r2SCAN run on Li₂PtAl₂ (R3̄m) finished: ρλ along the worst axis = 16.8 ×10⁻¹⁶ Ω m²